Crystal, Space group, Method, Result
Na2TaNbO6, P21, r2SCAN meta-GGA, E_form -2.82 eV/atom
Te1 Zr2, P63/mmc, r2SCAN meta-GGA, D_calc 6.99 g/cm^3; E_hull (compound itself excluded from the hull) 122 meV atom⁻¹; cohesive energy (E_coh) 5.17 eV/atom; DOS at EF 0.43 per eV per atom
Co7 Fe4 Sc2, R-3m, GGA-PBE, D_calc 7.36 g/cm^3; E_hull (compound itself excluded from the hull) 90 meV atom⁻¹; cohesive energy (E_coh) 4.96 eV/atom; DOS at EF 0.94 per eV per atom
CaCl2F8, P4/mcc, r2SCAN meta-GGA, net magnetic moment μ 0.00 μB per atom